{"formula": "P substituting for Ni at the Σ7 (321)[-111] symmetric tilt grain boundary in CsCl-type NiAl", "case": "1.09 solute atoms per nm²", "xc": "r2SCAN", "d_min(P-Ni) [Å]": 2.28, "d_min(P-Al) [Å]": 2.41, "solute-induced expansion normal to the boundary (relative to the clean boundary) [Å]": 0.12}